Relaxed structures from a DFT study of H at the coincidence interface of Mo(110) with two sheets of graphene

They can include metastable forms and reference structures, such as a clean host or a free molecule. Learned potentials proposed many of the starting structures, and made any amorphous part.

A slab (C88HMo96), relaxed in r2SCAN+rVV10 with the first 60 atoms held:
185
Lattice="1.8149 10.2666 0 -9.9819 5.1333 0 0 0 30.06" pbc="T T F"
C -5.473 10.73 9.573
C -4.086 11.024 9.614
C -4.894 8.398 9.722
C -5.863 9.403 9.737
C -6.438 11.729 9.739
C -3.52 8.694 9.757
C -3.122 10.023 9.778
C -3.699 12.345 9.825
C -6.036 13.057 9.795
C -4.665 13.352 9.801
C -5.284 7.086 10
C -2.564 7.698 10.038
C -6.088 4.4 10.061
C -4.325 6.07 10.112
C -2.96 6.374 10.145
C -7.204 9.109 10.107
C -1.772 10.313 10.148
C -7.791 11.437 10.077
C -6.99 14.052 10.092
C -4.173 2.376 10.19
C -4.732 4.732 10.185
C -8.411 5.111 10.191
C -7.046 5.419 10.156
C -6.639 6.76 10.165
C 1.209 7.289 10.248
C -1.184 7.99 10.241
C -8.188 10.099 10.226
C -3.769 3.719 10.337
C -2.386 4.034 10.342
C 0.403 4.657 10.347
C -1.989 5.363 10.343
C -0.193 6.996 10.321
C -8.987 7.451 10.337
C -7.604 7.77 10.289
C -0.783 9.33 10.274
C -1.373 11.651 10.318
C -8.371 13.76 10.276
C -1.795 1.696 10.385
C 0.005 3.324 10.447
C -0.593 5.658 10.414
C -9.383 6.122 10.379
C 0.618 9.624 10.358
C -0.797 0.695 10.466
C -1.396 3.029 10.454
Mo -7.962 4.524 12.526
Mo -5.227 4.489 12.514
Mo -3.43 7.044 12.519
Mo -6.158 7.075 12.505
Mo -7.042 9.609 12.515
Mo -7.939 12.18 12.54
Mo -2.529 12.222 12.537
Mo -1.604 1.899 12.626
Mo -2.489 4.467 12.597
Mo 0.206 4.518 12.61
Mo -8.897 7.095 12.6
Mo -0.707 7.073 12.592
Mo -4.327 9.641 12.594
Mo -1.64 9.649 12.56
Mo 1.114 9.608 12.603
Mo -5.235 12.199 12.588
H -5.358 10.752 4.898
C -5.323 10.738 6.014
C -4.312 9.708 6.385
C -4.903 12.09 6.442
C -2.959 10.029 6.505
C -6.718 10.422 6.458
C -4.725 8.408 6.584
C -7.671 11.428 6.58
C -2.551 11.368 6.594
C -3.549 12.375 6.618
C -7.267 12.769 6.578
C -5.878 13.071 6.594
C -6.107 8.097 6.681
C -1.98 9.027 6.659
C -7.091 9.115 6.676
C -0.608 9.336 6.746
C -8.233 13.766 6.73
C -7.302 4.127 6.807
C 0.946 5.993 6.788
C -0.033 7.001 6.801
C -3.753 7.4 6.763
C -2.381 7.701 6.75
C 0.369 8.329 6.751
C -0.21 10.664 6.839
C -1.199 11.667 6.818
C -4.96 3.427 6.852
C -5.932 4.437 6.88
C 0.547 4.671 6.934
C -8.279 5.136 6.908
C -5.528 5.769 6.914
C -4.158 6.077 6.914
C -1.404 6.695 6.869
C -6.503 6.785 6.868
C -8.453 8.804 6.913
C -7.838 15.097 6.874
C -0.651 0.699 6.954
C -2.609 2.727 6.99
C -3.589 3.733 6.984
C -0.829 4.364 7.047
C -3.184 5.066 7.006
C -1.808 5.371 7
C -7.878 6.466 6.96
C -8.856 7.473 7.012
C -0.248 2.029 7.051
C -1.235 3.034 7.073
Mo -6.163 3.216 14.708
Mo -3.447 3.212 14.74
Mo -7.05 5.779 14.701
Mo -4.332 5.79 14.698
Mo -2.513 8.337 14.733
Mo 0.205 8.345 14.741
Mo -7.935 8.356 14.732
Mo -5.223 8.353 14.702
Mo -8.847 10.925 14.735
Mo -6.142 10.929 14.715
Mo -3.435 10.904 14.724
Mo -0.723 10.904 14.748
Mo -7.059 13.488 14.734
Mo -0.7 3.216 14.78
Mo -9.771 5.78 14.768
Mo -1.61 5.783 14.761
Mo -1.615 1.933 16.972
Mo -7.955 4.496 16.957
Mo -5.245 4.503 16.955
Mo -2.525 4.504 16.963
Mo 0.214 4.499 16.97
Mo -8.858 7.062 16.963
Mo -6.141 7.064 16.954
Mo -3.43 7.07 16.956
Mo -0.697 7.062 16.969
Mo -7.047 9.632 16.96
Mo -4.334 9.633 16.953
Mo -1.614 9.629 16.967
Mo 1.11 9.634 16.971
Mo -7.957 12.201 16.964
Mo -5.237 12.199 16.955
Mo -2.524 12.201 16.964
Mo -6.148 3.219 19.192
Mo -3.428 3.217 19.193
Mo -0.701 3.217 19.19
Mo -9.774 5.783 19.191
Mo -7.052 5.784 19.192
Mo -4.332 5.783 19.191
Mo -1.61 5.783 19.19
Mo -7.956 8.35 19.193
Mo -5.237 8.348 19.191
Mo 0.206 8.35 19.197
Mo -2.518 8.35 19.189
Mo -8.864 10.916 19.197
Mo -6.143 10.916 19.19
Mo -3.427 10.918 19.191
Mo -0.705 10.917 19.198
Mo -7.051 13.482 19.19
Mo -1.608 1.933 21.426
Mo -7.96 4.502 21.426
Mo -5.239 4.5 21.426
Mo -2.516 4.499 21.426
Mo 0.207 4.501 21.426
Mo -8.868 7.068 21.427
Mo -6.144 7.067 21.425
Mo -3.424 7.065 21.425
Mo -0.702 7.068 21.428
Mo -7.052 9.632 21.426
Mo -4.33 9.633 21.425
Mo -1.609 9.635 21.427
Mo 1.115 9.633 21.428
Mo -7.96 12.199 21.427
Mo -5.239 12.201 21.425
Mo -2.517 12.202 21.426
Mo -6.146 3.218 23.556
Mo -3.423 3.219 23.554
Mo -0.701 3.217 23.555
Mo -9.775 5.784 23.555
Mo -7.054 5.783 23.556
Mo -4.329 5.785 23.555
Mo -1.608 5.784 23.555
Mo -7.959 8.349 23.554
Mo -5.237 8.35 23.556
Mo -2.517 8.352 23.556
Mo 0.207 8.351 23.555
Mo -8.867 10.916 23.554
Mo -6.144 10.917 23.555
Mo -3.424 10.918 23.555
Mo -0.701 10.919 23.554
Mo -7.051 13.483 23.556

A slab (C88HMo96), relaxed in r2SCAN+rVV10 with the first 60 atoms held:
185
Lattice="1.8149 10.2666 0 -9.9819 5.1333 0 0 0 30.06" pbc="T T F"
C -5.473 10.73 9.573
C -4.086 11.024 9.614
C -4.894 8.398 9.722
C -5.863 9.403 9.737
C -6.438 11.729 9.739
C -3.52 8.694 9.757
C -3.122 10.023 9.778
C -3.699 12.345 9.825
C -6.036 13.057 9.795
C -4.665 13.352 9.801
C -5.284 7.086 10
C -2.564 7.698 10.038
C -6.088 4.4 10.061
C -4.325 6.07 10.112
C -2.96 6.374 10.145
C -7.204 9.109 10.107
C -1.772 10.313 10.148
C -7.791 11.437 10.077
C -6.99 14.052 10.092
C -4.173 2.376 10.19
C -4.732 4.732 10.185
C -8.411 5.111 10.191
C -7.046 5.419 10.156
C -6.639 6.76 10.165
C 1.209 7.289 10.248
C -1.184 7.99 10.241
C -8.188 10.099 10.226
C -3.769 3.719 10.337
C -2.386 4.034 10.342
C 0.403 4.657 10.347
C -1.989 5.363 10.343
C -0.193 6.996 10.321
C -8.987 7.451 10.337
C -7.604 7.77 10.289
C -0.783 9.33 10.274
C -1.373 11.651 10.318
C -8.371 13.76 10.276
C -1.795 1.696 10.385
C 0.005 3.324 10.447
C -0.593 5.658 10.414
C -9.383 6.122 10.379
C 0.618 9.624 10.358
C -0.797 0.695 10.466
C -1.396 3.029 10.454
Mo -7.962 4.524 12.526
Mo -5.227 4.489 12.514
Mo -3.43 7.044 12.519
Mo -6.158 7.075 12.505
Mo -7.042 9.609 12.515
Mo -7.939 12.18 12.54
Mo -2.529 12.222 12.537
Mo -1.604 1.899 12.626
Mo -2.489 4.467 12.597
Mo 0.206 4.518 12.61
Mo -8.897 7.095 12.6
Mo -0.707 7.073 12.592
Mo -4.327 9.641 12.594
Mo -1.64 9.649 12.56
Mo 1.114 9.608 12.603
Mo -5.235 12.199 12.588
H -4.796 8.812 4.939
C -4.754 8.902 6.051
C -4.331 10.283 6.359
C -3.744 7.903 6.501
C -6.145 8.618 6.525
C -1.981 9.565 6.545
C -2.976 10.574 6.523
C -6.7 10.964 6.483
C -5.309 11.27 6.454
C -2.39 8.224 6.568
C -7.101 9.625 6.597
C -7.667 11.963 6.606
C -4.915 12.597 6.632
C 0.939 6.525 6.728
C -4.153 6.612 6.749
C -0.037 7.534 6.728
C 0.362 8.864 6.734
C -0.624 9.869 6.723
C -2.571 11.895 6.743
C -7.269 13.299 6.692
C -5.895 13.604 6.729
C -5.535 6.298 6.793
C -1.411 7.226 6.75
C -6.518 7.316 6.771
C -3.546 12.903 6.761
C -8.246 14.301 6.8
C -3.018 1.931 6.929
C -4.959 3.963 6.902
C -7.312 4.661 6.869
C -5.934 4.978 6.878
C 0.539 5.202 6.871
C -3.184 5.604 6.938
C -1.811 5.905 6.913
C -8.462 9.329 6.853
C -0.221 11.194 6.907
C -0.664 1.231 7.024
C -3.592 4.273 7.004
C -0.831 4.898 7.002
C -9.661 5.36 6.951
C -8.287 5.668 6.963
C -7.884 7.002 6.962
C -8.862 8.005 7.003
C -0.258 2.561 7.09
C -2.615 3.26 7.055
C -1.238 3.569 7.093
Mo -6.164 3.214 14.708
Mo -3.448 3.211 14.74
Mo -7.05 5.777 14.701
Mo -4.333 5.788 14.698
Mo -2.514 8.336 14.733
Mo 0.203 8.344 14.741
Mo -7.936 8.355 14.733
Mo -5.224 8.352 14.702
Mo -8.848 10.924 14.735
Mo -6.143 10.928 14.715
Mo -3.435 10.903 14.725
Mo -0.724 10.903 14.748
Mo -7.06 13.486 14.735
Mo -0.701 3.215 14.78
Mo -9.772 5.779 14.768
Mo -1.611 5.782 14.761
Mo -1.617 1.931 16.973
Mo -7.956 4.494 16.957
Mo -5.246 4.501 16.956
Mo -2.527 4.502 16.963
Mo 0.213 4.497 16.97
Mo -8.859 7.06 16.963
Mo -6.142 7.062 16.954
Mo -3.431 7.068 16.956
Mo -0.699 7.06 16.97
Mo -7.048 9.63 16.961
Mo -4.336 9.631 16.953
Mo -1.615 9.627 16.967
Mo 1.108 9.632 16.971
Mo -7.958 12.199 16.965
Mo -5.239 12.197 16.955
Mo -2.526 12.199 16.964
Mo -6.15 3.216 19.192
Mo -3.43 3.214 19.194
Mo -0.703 3.213 19.19
Mo -9.776 5.78 19.192
Mo -7.054 5.781 19.192
Mo -4.334 5.78 19.192
Mo -1.612 5.78 19.19
Mo -7.958 8.346 19.193
Mo -5.239 8.345 19.191
Mo -2.521 8.347 19.19
Mo 0.204 8.346 19.197
Mo -8.867 10.912 19.197
Mo -6.145 10.913 19.191
Mo -3.429 10.914 19.191
Mo -0.707 10.914 19.198
Mo -7.054 13.479 19.19
Mo -1.611 1.929 21.426
Mo -7.963 4.498 21.427
Mo -5.242 4.497 21.426
Mo -2.519 4.495 21.427
Mo 0.204 4.497 21.426
Mo -8.87 7.064 21.427
Mo -6.147 7.063 21.426
Mo -3.426 7.061 21.426
Mo -0.704 7.064 21.428
Mo -7.054 9.628 21.426
Mo -4.333 9.629 21.425
Mo -1.612 9.631 21.428
Mo 1.112 9.629 21.428
Mo -7.962 12.195 21.428
Mo -5.242 12.197 21.425
Mo -2.52 12.198 21.427
Mo -6.149 3.214 23.557
Mo -3.426 3.214 23.555
Mo -0.704 3.213 23.556
Mo -9.779 5.78 23.555
Mo -7.057 5.778 23.556
Mo -4.333 5.781 23.556
Mo -1.611 5.779 23.555
Mo -7.963 8.345 23.554
Mo -5.24 8.346 23.556
Mo -2.52 8.347 23.556
Mo 0.204 8.346 23.555
Mo -8.87 10.912 23.554
Mo -6.147 10.912 23.555
Mo -3.428 10.913 23.555
Mo -0.705 10.914 23.555
Mo -7.054 13.479 23.556

A slab (C88HMo96), relaxed in r2SCAN+rVV10 with the first 60 atoms held:
185
Lattice="1.8149 10.2666 0 -9.9819 5.1333 0 0 0 30.06" pbc="T T F"
C -5.473 10.73 9.573
C -4.086 11.024 9.614
C -4.894 8.398 9.722
C -5.863 9.403 9.737
C -6.438 11.729 9.739
C -3.52 8.694 9.757
C -3.122 10.023 9.778
C -3.699 12.345 9.825
C -6.036 13.057 9.795
C -4.665 13.352 9.801
C -5.284 7.086 10
C -2.564 7.698 10.038
C -6.088 4.4 10.061
C -4.325 6.07 10.112
C -2.96 6.374 10.145
C -7.204 9.109 10.107
C -1.772 10.313 10.148
C -7.791 11.437 10.077
C -6.99 14.052 10.092
C -4.173 2.376 10.19
C -4.732 4.732 10.185
C -8.411 5.111 10.191
C -7.046 5.419 10.156
C -6.639 6.76 10.165
C 1.209 7.289 10.248
C -1.184 7.99 10.241
C -8.188 10.099 10.226
C -3.769 3.719 10.337
C -2.386 4.034 10.342
C 0.403 4.657 10.347
C -1.989 5.363 10.343
C -0.193 6.996 10.321
C -8.987 7.451 10.337
C -7.604 7.77 10.289
C -0.783 9.33 10.274
C -1.373 11.651 10.318
C -8.371 13.76 10.276
C -1.795 1.696 10.385
C 0.005 3.324 10.447
C -0.593 5.658 10.414
C -9.383 6.122 10.379
C 0.618 9.624 10.358
C -0.797 0.695 10.466
C -1.396 3.029 10.454
Mo -7.962 4.524 12.526
Mo -5.227 4.489 12.514
Mo -3.43 7.044 12.519
Mo -6.158 7.075 12.505
Mo -7.042 9.609 12.515
Mo -7.939 12.18 12.54
Mo -2.529 12.222 12.537
Mo -1.604 1.899 12.626
Mo -2.489 4.467 12.597
Mo 0.206 4.518 12.61
Mo -8.897 7.095 12.6
Mo -0.707 7.073 12.592
Mo -4.327 9.641 12.594
Mo -1.64 9.649 12.56
Mo 1.114 9.608 12.603
Mo -5.235 12.199 12.588
H -6.705 10.877 4.918
C -6.65 10.908 6.033
C -4.269 10.221 6.431
C -5.227 11.228 6.362
C -4.676 8.878 6.478
C -7.043 9.562 6.507
C -7.632 11.939 6.465
C 1.001 6.485 6.609
C -3.706 7.883 6.62
C -6.063 8.579 6.597
C -2.898 10.524 6.608
C -4.849 12.538 6.572
C 0.596 5.148 6.707
C -1.352 7.18 6.733
C 0.021 7.489 6.718
C -2.327 8.187 6.652
C -8.388 9.277 6.743
C -1.922 9.517 6.678
C -7.217 13.239 6.653
C -5.834 13.553 6.671
C -1.75 5.853 6.835
C -4.102 6.554 6.795
C -6.451 7.259 6.838
C 0.424 8.814 6.803
C -0.556 9.822 6.832
C -2.5 11.846 6.762
C -3.481 12.847 6.756
C -4.897 3.909 6.897
C -7.252 4.598 6.87
C -0.762 4.85 6.88
C -5.875 4.917 6.903
C -3.124 5.551 6.891
C -5.474 6.247 6.87
C -8.186 14.246 6.855
C -2.947 1.885 6.952
C -2.543 3.214 7.023
C -1.168 3.521 7.032
C -3.527 4.22 6.967
C -9.596 5.304 7.006
C -8.224 5.612 6.992
C -7.818 6.947 6.977
C -8.791 7.958 6.981
C -0.153 11.145 6.976
C -0.592 1.183 7.072
C -0.186 2.516 7.075
Mo -6.163 3.215 14.708
Mo -3.447 3.211 14.74
Mo -7.05 5.778 14.701
Mo -4.333 5.789 14.698
Mo -2.513 8.336 14.733
Mo 0.204 8.344 14.741
Mo -7.935 8.355 14.733
Mo -5.224 8.352 14.702
Mo -8.848 10.924 14.735
Mo -6.142 10.928 14.715
Mo -3.435 10.903 14.725
Mo -0.723 10.903 14.748
Mo -7.059 13.487 14.735
Mo -0.7 3.216 14.781
Mo -9.772 5.779 14.768
Mo -1.611 5.783 14.761
Mo -1.616 1.932 16.973
Mo -7.956 4.494 16.957
Mo -5.245 4.502 16.956
Mo -2.526 4.503 16.963
Mo 0.213 4.497 16.97
Mo -8.859 7.061 16.963
Mo -6.141 7.062 16.954
Mo -3.431 7.068 16.956
Mo -0.698 7.061 16.97
Mo -7.048 9.631 16.961
Mo -4.335 9.632 16.953
Mo -1.614 9.628 16.967
Mo 1.109 9.633 16.971
Mo -7.957 12.2 16.965
Mo -5.238 12.197 16.955
Mo -2.525 12.2 16.964
Mo -6.149 3.217 19.193
Mo -3.429 3.215 19.194
Mo -0.702 3.215 19.191
Mo -9.775 5.781 19.192
Mo -7.053 5.782 19.192
Mo -4.333 5.781 19.192
Mo -1.611 5.781 19.191
Mo -7.957 8.348 19.193
Mo -5.238 8.346 19.191
Mo -2.519 8.348 19.19
Mo 0.205 8.348 19.197
Mo -8.866 10.914 19.197
Mo -6.144 10.914 19.191
Mo -3.428 10.915 19.192
Mo -0.706 10.915 19.198
Mo -7.052 13.48 19.19
Mo -1.61 1.931 21.427
Mo -7.961 4.5 21.427
Mo -5.241 4.498 21.426
Mo -2.517 4.497 21.427
Mo 0.205 4.498 21.426
Mo -8.869 7.066 21.427
Mo -6.146 7.064 21.426
Mo -3.425 7.063 21.426
Mo -0.703 7.065 21.428
Mo -7.053 9.629 21.426
Mo -4.331 9.631 21.425
Mo -1.61 9.632 21.428
Mo 1.113 9.63 21.428
Mo -7.961 12.197 21.428
Mo -5.24 12.198 21.426
Mo -2.519 12.2 21.427
Mo -6.148 3.215 23.557
Mo -3.425 3.216 23.555
Mo -0.702 3.214 23.556
Mo -9.777 5.781 23.555
Mo -7.055 5.78 23.556
Mo -4.331 5.783 23.556
Mo -1.61 5.781 23.555
Mo -7.961 8.347 23.554
Mo -5.238 8.347 23.556
Mo -2.519 8.349 23.556
Mo 0.205 8.348 23.555
Mo -8.869 10.913 23.554
Mo -6.145 10.914 23.555
Mo -3.426 10.915 23.556
Mo -0.703 10.916 23.555
Mo -7.053 13.48 23.556

A slab (C88Mo96), relaxed in r2SCAN+rVV10 with the first 60 atoms held:
184
Lattice="1.8149 10.2666 0 -9.9819 5.1333 0 0 0 30.06" pbc="T T F"
C -5.473 10.73 9.573
C -4.086 11.024 9.614
C -4.894 8.398 9.722
C -5.863 9.403 9.737
C -6.438 11.729 9.739
C -3.52 8.694 9.757
C -3.122 10.023 9.778
C -3.699 12.345 9.825
C -6.036 13.057 9.795
C -4.665 13.352 9.801
C -5.284 7.086 10
C -2.564 7.698 10.038
C -6.088 4.4 10.061
C -4.325 6.07 10.112
C -2.96 6.374 10.145
C -7.204 9.109 10.107
C -1.772 10.313 10.148
C -7.791 11.437 10.077
C -6.99 14.052 10.092
C -4.173 2.376 10.19
C -4.732 4.732 10.185
C -8.411 5.111 10.191
C -7.046 5.419 10.156
C -6.639 6.76 10.165
C 1.209 7.289 10.248
C -1.184 7.99 10.241
C -8.188 10.099 10.226
C -3.769 3.719 10.337
C -2.386 4.034 10.342
C 0.403 4.657 10.347
C -1.989 5.363 10.343
C -0.193 6.996 10.321
C -8.987 7.451 10.337
C -7.604 7.77 10.289
C -0.783 9.33 10.274
C -1.373 11.651 10.318
C -8.371 13.76 10.276
C -1.795 1.696 10.385
C 0.005 3.324 10.447
C -0.593 5.658 10.414
C -9.383 6.122 10.379
C 0.618 9.624 10.358
C -0.797 0.695 10.466
C -1.396 3.029 10.454
Mo -7.962 4.524 12.526
Mo -5.227 4.489 12.514
Mo -3.43 7.044 12.519
Mo -6.158 7.075 12.505
Mo -7.042 9.609 12.515
Mo -7.939 12.18 12.54
Mo -2.529 12.222 12.537
Mo -1.604 1.899 12.626
Mo -2.489 4.467 12.597
Mo 0.206 4.518 12.61
Mo -8.897 7.095 12.6
Mo -0.707 7.073 12.592
Mo -4.327 9.641 12.594
Mo -1.64 9.649 12.56
Mo 1.114 9.608 12.603
Mo -5.235 12.199 12.588
C -3.951 9.171 6.53
C -4.932 10.177 6.48
C -4.528 11.509 6.502
C -4.353 7.844 6.636
C -2.577 9.479 6.586
C -6.306 9.87 6.555
C -2.176 10.808 6.646
C -7.285 10.877 6.598
C -3.155 11.814 6.61
C -6.883 12.207 6.58
C -5.508 12.514 6.557
C -6.922 3.573 6.685
C -3.376 6.841 6.747
C -2.002 7.145 6.745
C -5.726 7.539 6.708
C 0.75 7.772 6.721
C -6.706 8.545 6.691
C -1.601 8.473 6.676
C -0.228 8.779 6.733
C -8.654 10.571 6.746
C -7.859 13.212 6.687
C -4.571 2.872 6.753
C -5.55 3.878 6.758
C -7.899 4.576 6.789
C -5.149 5.206 6.823
C -3.777 5.514 6.848
C -1.024 6.141 6.834
C -6.126 6.213 6.811
C 0.349 6.444 6.764
C -8.073 8.241 6.849
C 0.172 10.106 6.811
C -0.808 11.112 6.806
C -7.458 14.538 6.786
C -0.269 0.143 6.881
C -2.223 2.171 6.924
C -3.203 3.177 6.894
C -2.8 4.508 6.926
C -1.425 4.814 6.936
C -7.498 5.905 6.861
C -8.475 6.911 6.923
C -9.053 9.246 6.872
C 0.133 1.471 6.965
C -0.848 2.477 6.994
C -0.444 3.808 6.972
Mo -6.164 3.214 14.708
Mo -3.447 3.212 14.74
Mo -7.05 5.777 14.701
Mo -4.333 5.789 14.698
Mo -2.513 8.336 14.733
Mo 0.204 8.344 14.741
Mo -7.935 8.355 14.732
Mo -5.224 8.352 14.702
Mo -8.848 10.924 14.735
Mo -6.143 10.928 14.714
Mo -3.435 10.903 14.725
Mo -0.723 10.903 14.747
Mo -7.059 13.487 14.734
Mo -0.7 3.215 14.78
Mo -9.772 5.779 14.768
Mo -1.611 5.782 14.761
Mo -1.616 1.931 16.973
Mo -7.956 4.494 16.957
Mo -5.245 4.502 16.956
Mo -2.527 4.503 16.963
Mo 0.214 4.497 16.97
Mo -8.859 7.061 16.963
Mo -6.141 7.062 16.954
Mo -3.431 7.068 16.956
Mo -0.698 7.06 16.97
Mo -7.048 9.63 16.96
Mo -4.335 9.631 16.953
Mo -1.615 9.628 16.967
Mo 1.109 9.633 16.971
Mo -7.958 12.2 16.965
Mo -5.238 12.197 16.955
Mo -2.525 12.199 16.964
Mo -6.149 3.217 19.192
Mo -3.429 3.215 19.194
Mo -0.702 3.214 19.191
Mo -9.775 5.781 19.192
Mo -7.053 5.781 19.192
Mo -4.333 5.781 19.192
Mo -1.611 5.781 19.191
Mo -7.957 8.347 19.193
Mo -5.238 8.346 19.191
Mo -2.519 8.348 19.19
Mo 0.205 8.347 19.197
Mo -8.866 10.913 19.197
Mo -6.144 10.913 19.191
Mo -3.428 10.915 19.192
Mo -0.706 10.915 19.198
Mo -7.053 13.48 19.191
Mo -1.61 1.93 21.427
Mo -7.961 4.499 21.427
Mo -5.241 4.498 21.426
Mo -2.518 4.497 21.427
Mo 0.205 4.498 21.426
Mo -8.869 7.065 21.427
Mo -6.146 7.064 21.426
Mo -3.425 7.062 21.426
Mo -0.703 7.065 21.428
Mo -7.053 9.629 21.426
Mo -4.331 9.63 21.425
Mo -1.61 9.632 21.428
Mo 1.113 9.63 21.428
Mo -7.961 12.196 21.428
Mo -5.24 12.198 21.426
Mo -2.519 12.199 21.427
Mo -6.148 3.215 23.557
Mo -3.425 3.215 23.555
Mo -0.702 3.214 23.556
Mo -9.777 5.781 23.556
Mo -7.055 5.78 23.556
Mo -4.331 5.782 23.556
Mo -1.61 5.781 23.555
Mo -7.961 8.346 23.555
Mo -5.238 8.347 23.557
Mo -2.519 8.349 23.556
Mo 0.205 8.348 23.555
Mo -8.868 10.913 23.555
Mo -6.145 10.914 23.556
Mo -3.426 10.915 23.556
Mo -0.703 10.915 23.555
Mo -7.053 13.48 23.557

A slab (C88HMo96), relaxed in r2SCAN+rVV10 with the first 60 atoms held:
185
Lattice="1.8149 10.2666 0 -9.9819 5.1333 0 0 0 30.06" pbc="T T F"
C -5.473 10.73 9.573
C -4.086 11.024 9.614
C -4.894 8.398 9.722
C -5.863 9.403 9.737
C -6.438 11.729 9.739
C -3.52 8.694 9.757
C -3.122 10.023 9.778
C -3.699 12.345 9.825
C -6.036 13.057 9.795
C -4.665 13.352 9.801
C -5.284 7.086 10
C -2.564 7.698 10.038
C -6.088 4.4 10.061
C -4.325 6.07 10.112
C -2.96 6.374 10.145
C -7.204 9.109 10.107
C -1.772 10.313 10.148
C -7.791 11.437 10.077
C -6.99 14.052 10.092
C -4.173 2.376 10.19
C -4.732 4.732 10.185
C -8.411 5.111 10.191
C -7.046 5.419 10.156
C -6.639 6.76 10.165
C 1.209 7.289 10.248
C -1.184 7.99 10.241
C -8.188 10.099 10.226
C -3.769 3.719 10.337
C -2.386 4.034 10.342
C 0.403 4.657 10.347
C -1.989 5.363 10.343
C -0.193 6.996 10.321
C -8.987 7.451 10.337
C -7.604 7.77 10.289
C -0.783 9.33 10.274
C -1.373 11.651 10.318
C -8.371 13.76 10.276
C -1.795 1.696 10.385
C 0.005 3.324 10.447
C -0.593 5.658 10.414
C -9.383 6.122 10.379
C 0.618 9.624 10.358
C -0.797 0.695 10.466
C -1.396 3.029 10.454
Mo -7.962 4.524 12.526
Mo -5.227 4.489 12.514
Mo -3.43 7.044 12.519
Mo -6.158 7.075 12.505
Mo -7.042 9.609 12.515
Mo -7.939 12.18 12.54
Mo -2.529 12.222 12.537
Mo -1.604 1.899 12.626
Mo -2.489 4.467 12.597
Mo 0.206 4.518 12.61
Mo -8.897 7.095 12.6
Mo -0.707 7.073 12.592
Mo -4.327 9.641 12.594
Mo -1.64 9.649 12.56
Mo 1.114 9.608 12.603
Mo -5.235 12.199 12.588
H -1.911 8.86 4.968
C -1.975 8.921 6.082
C -4.349 9.641 6.408
C -2.991 9.962 6.379
C -2.404 7.586 6.546
C -4.757 8.302 6.514
C -0.595 9.249 6.541
C -5.334 10.647 6.474
C -0.048 6.902 6.633
C 0.358 8.242 6.615
C -6.708 10.334 6.553
C -7.682 11.341 6.603
C -2.581 11.262 6.594
C -4.928 11.975 6.563
C -7.277 12.671 6.638
C 0.922 5.904 6.699
C -1.433 6.604 6.724
C -3.762 7.301 6.653
C -6.117 8.004 6.676
C -7.105 9.007 6.677
C -3.558 12.275 6.675
C -5.905 12.98 6.659
C -8.252 13.677 6.726
C -7.318 4.036 6.812
C -0.223 10.554 6.769
C -1.206 11.573 6.774
C -4.97 3.329 6.858
C -5.946 4.341 6.878
C 0.528 4.575 6.873
C -8.292 5.041 6.91
C -1.824 5.283 6.947
C -5.543 5.673 6.899
C -4.168 5.982 6.88
C -7.89 6.371 6.95
C -6.52 6.679 6.859
C -8.472 8.705 6.869
C -7.854 15 6.877
C -0.668 0.599 6.952
C -0.266 1.931 7.045
C -2.627 2.619 6.976
C -3.603 3.636 6.98
C -0.844 4.271 7.006
C -3.197 4.972 6.982
C -8.874 7.376 6.992
C -1.247 2.938 7.06
Mo -6.164 3.215 14.708
Mo -3.447 3.212 14.74
Mo -7.05 5.778 14.701
Mo -4.333 5.789 14.698
Mo -2.513 8.337 14.733
Mo 0.204 8.344 14.741
Mo -7.935 8.355 14.732
Mo -5.224 8.352 14.702
Mo -8.848 10.924 14.735
Mo -6.143 10.929 14.715
Mo -3.435 10.903 14.724
Mo -0.723 10.903 14.748
Mo -7.059 13.487 14.734
Mo -0.7 3.216 14.78
Mo -9.772 5.779 14.768
Mo -1.61 5.783 14.761
Mo -1.616 1.932 16.972
Mo -7.956 4.494 16.957
Mo -5.245 4.502 16.955
Mo -2.526 4.503 16.963
Mo 0.213 4.498 16.97
Mo -8.859 7.061 16.963
Mo -6.141 7.063 16.954
Mo -3.431 7.068 16.955
Mo -0.698 7.061 16.969
Mo -7.048 9.631 16.96
Mo -4.335 9.632 16.953
Mo -1.615 9.628 16.967
Mo 1.109 9.633 16.971
Mo -7.958 12.2 16.964
Mo -5.238 12.197 16.955
Mo -2.525 12.2 16.964
Mo -6.149 3.218 19.192
Mo -3.429 3.216 19.193
Mo -0.702 3.215 19.19
Mo -9.775 5.781 19.191
Mo -7.053 5.782 19.192
Mo -4.333 5.782 19.191
Mo -1.611 5.781 19.19
Mo -7.957 8.348 19.193
Mo -5.238 8.346 19.191
Mo -2.52 8.349 19.189
Mo 0.205 8.348 19.197
Mo -8.866 10.914 19.197
Mo -6.144 10.914 19.19
Mo -3.428 10.916 19.191
Mo -0.706 10.915 19.198
Mo -7.053 13.481 19.19
Mo -1.61 1.931 21.426
Mo -7.962 4.5 21.426
Mo -5.241 4.498 21.426
Mo -2.518 4.497 21.427
Mo 0.205 4.499 21.426
Mo -8.869 7.066 21.427
Mo -6.146 7.065 21.425
Mo -3.425 7.063 21.426
Mo -0.703 7.066 21.428
Mo -7.053 9.63 21.426
Mo -4.332 9.631 21.425
Mo -1.611 9.633 21.427
Mo 1.113 9.631 21.428
Mo -7.961 12.197 21.427
Mo -5.241 12.199 21.425
Mo -2.519 12.2 21.426
Mo -6.148 3.216 23.556
Mo -3.425 3.216 23.554
Mo -0.703 3.215 23.555
Mo -9.777 5.782 23.555
Mo -7.055 5.78 23.556
Mo -4.331 5.783 23.556
Mo -1.61 5.782 23.555
Mo -7.961 8.347 23.554
Mo -5.239 8.348 23.556
Mo -2.519 8.35 23.556
Mo 0.205 8.348 23.555
Mo -8.869 10.914 23.554
Mo -6.146 10.914 23.555
Mo -3.426 10.916 23.555
Mo -0.703 10.916 23.554
Mo -7.053 13.481 23.556
